ωB97X-D3(BJ) gives gaseous Sn(SiCl3)Cl3⁺ (doublet, cation of: trichloro(trichlorosilyl)tin) a Sn Hirshfeld charge of 0.55 e, a Hirshfeld charge on the trichlorosilyl ligand of 0.56 e, a charge from Hirshfeld population analysis on each terminal Cl bound to the central Sn of -0.04 e, a Sn Hirshfeld spin population of 0.23, a Hirshfeld spin population on the trichlorosilyl ligand of 0.50 and a Hirshfeld spin density on each terminal Cl of the central Sn atom of 0.09.